DFT results

r²SCAN predicts that Ag6CdF12 [R-3] has a ΔE for F2 release of 3.33 eV per molecule and a first-step weight loss due to F2 release of 3.8 %.